- Mn3TeO6 (space group R-3): r²SCAN+rVV10 energy of formation -1.79 eV/atom
- CsClF (space group #139): PBEsol static permittivity 9.4
- NbPdSi (space group #62), -1% uniaxial strain along [100]: optB86b-vdW density of states within about 0.4 eV of the Fermi level 0.578 states/eV per atom
- LiBaBi (space group #194): LDA calculated smallest direct gap 0.532 eV
- TaPd8 (space group I4/mmm): mBEEF volume 14.8 Å³/atom
- Au4Ge (space group #87): BEEF-vdW density of states within about 0.2 eV of the Fermi level 0.383 states/eV per atom
- Mn2CoPt2Pd3 (space group Amm2), on the lattice of Mn2CoPt2Ni3: r²SCAN net moment 1.39 μB/atom
- LiGe2 (space group R-3m), +2% uniaxial strain along [0001]: PBEsol volume 19.3 Å³/atom
- MgTiIrAl (space group #216): HSE06 lattice constant a 6.192 Å, density 8.152 g/cm³, mean distance to the nearest neighbour 2.681 Å
- K2CdGe (space group #63): SCAN+rVV10 calculated band gap 0.21 eV
- ZrSi3C4 (space group #38): sX-LDA calculated band gap 1.37 eV
- ordered Mg0.6Hg0.2Zn0.2Se (space group #160): vdW-DF-C09 mean electron mass 0.11 m_e